Simulation summary

r2SCAN+U gives IrNiTeO$_{6}$ [No. 163] a mean on site force constant (Ni) of 123 N/m, a mean on site force constant (Ir) of 674 N/m, a mean on site force constant (Te) of 534 N/m and a mean on site force constant (O) of 226 N/m.
r2SCAN predicts that Gd$_{2}$SiO$_{5}$ [No. 15] has a mean on site force constant (Gd) of 228 N/m, a mean on site force constant (Si) of 733 N/m and a mean on site force constant (O) of 251 N/m.
r2SCAN predicts that Al$_{2}$MgO$_{4}$ [No. 156] has a mean on site force constant (Mg) of 239 N/m, a mean on site force constant (Al) of 339 N/m and a mean on site force constant (O) of 279 N/m.
r2SCAN gives BaRhP$_{2}$O$_{8}$ [No. 12] a mean on site force constant (Ba) of 75 N/m, a mean on site force constant (Rh) of 616 N/m, a mean on site force constant (P) of 860 N/m and a mean on site force constant (O) of 324 N/m.
r2SCAN+U predicts that TiCsF$_{4}$ [No. 129] has a mean on site force constant (Cs) of 34 N/m, a mean on site force constant (Ti) of 356 N/m and a mean on site force constant (F) of 107 N/m.
r2SCAN+U gives V$_{5}$MgO$_{12}$ [No. 1] a mean on site force constant (Mg) of 134 N/m, a mean on site force constant (V) of 602 N/m and a mean on site force constant (O) of 237 N/m.
r2SCAN+rVV10 predicts that Na$_{2}$S·5H$_{2}$O [No. 63] has a mean on site force constant (Na) of 62 N/m, a mean on site force constant (O) of 526 N/m, a mean on site force constant (H) of 251 N/m and a mean on site force constant (S) of 73 N/m.
r2SCAN gives Be$_{2}$ZnS$_{3}$ [No. 43] a mean on site force constant (Zn) of 131 N/m, a mean on site force constant (Be) of 134 N/m and a mean on site force constant (S) of 183 N/m.
r2SCAN predicts that CaLaMgAl$_{2}$Si$_{3}$O$_{13}$H [No. 11] has a mean on site force constant (O) of 319 N/m.
r2SCAN predicts that Pt$_{2}$GdSi$_{2}$ [No. 129] has a mean on site force constant (Gd) of 99 N/m, a mean on site force constant (Pt) of 163 N/m and a mean on site force constant (Si) of 161 N/m.
r2SCAN+U gives NiMgO$_{3}$ [No. 148] a mean on site force constant (Mg) of 178 N/m, a mean on site force constant (Ni) of 573 N/m and a mean on site force constant (O) of 258 N/m.
r2SCAN predicts that TlRaIO6 [P312] has a mean on site force constant (Tl) of 235 N/m, a mean on site force constant (Ra) of 79 N/m, a mean on site force constant (I) of 791 N/m and a mean on site force constant (O) of 199 N/m.
r2SCAN+rVV10 predicts that GaNaK$_{2}$P$_{2}$ [No. 72] has a mean on site force constant (K) of 31 N/m, a mean on site force constant (Na) of 51 N/m, a mean on site force constant (Ga) of 126 N/m and a mean on site force constant (P) of 100 N/m.
r2SCAN gives Na4GeO4 [P-1] a mean on site force constant (Na) of 65 N/m, a mean on site force constant (Ge) of 584 N/m and a mean on site force constant (O) of 202 N/m.
r2SCAN+U gives Co$_{2}$SrO$_{4}$ [No. 11] a mean on site force constant (Sr) of 155 N/m, a mean on site force constant (Co) of 465 N/m and a mean on site force constant (O) of 246 N/m.
r2SCAN+U predicts that Fe$_{2}$Cs$_{3}$F$_{9}$ [No. 194] has a mean on site force constant (Cs) of 36 N/m, a mean on site force constant (Fe) of 352 N/m and a mean on site force constant (F) of 103 N/m.
r2SCAN+rVV10 gives GeSeS [No. 25] a mean on site force constant (Ge) of 227 N/m, a mean on site force constant (Se) of 133 N/m and a mean on site force constant (S) of 136 N/m.
r2SCAN+rVV10 gives CaSrS$_{2}$ [No. 129] a mean on site force constant (Sr) of 103 N/m, a mean on site force constant (Ca) of 76 N/m and a mean on site force constant (S) of 88 N/m.
r2SCAN+rVV10 predicts that In$_{2}$Ba$_{4}$Te$_{2}$Se$_{5}$ [No. 127] has a mean on site force constant (Ba) of 59 N/m, a mean on site force constant (In) of 136 N/m, a mean on site force constant (Te) of 79 N/m and a mean on site force constant (Se) of 83 N/m.
r2SCAN+rVV10 predicts that TiCu$_{2}$Cs$_{2}$Se$_{4}$ [No. 132] has a mean on site force constant (Cs) of 33 N/m, a mean on site force constant (Cu) of 64 N/m, a mean on site force constant (Ti) of 265 N/m and a mean on site force constant (Se) of 120 N/m.
r2SCAN gives Ir$_{2}$BaO$_{6}$ [No. 146] a mean on site force constant (Ba) of 84 N/m, a mean on site force constant (Ir) of 625 N/m and a mean on site force constant (O) of 214 N/m.
r2SCAN gives WBaO$_{4}$ [No. 141] a mean on site force constant (Ba) of 102 N/m, a mean on site force constant (W) of 1076 N/m and a mean on site force constant (O) of 263 N/m.
r2SCAN gives Li$_{2}$SnO$_{6}$H$_{6}$ [No. 14] a mean on site force constant (Li) of 79 N/m, a mean on site force constant (Sn) of 466 N/m, a mean on site force constant (O) of 377 N/m and a mean on site force constant (H) of 260 N/m.
r2SCAN+rVV10 gives Cd$_{4}$Te$_{3}$Se [No. 160] a mean on site force constant (Cd) of 80 N/m, a mean on site force constant (Te) of 109 N/m and a mean on site force constant (Se) of 96 N/m.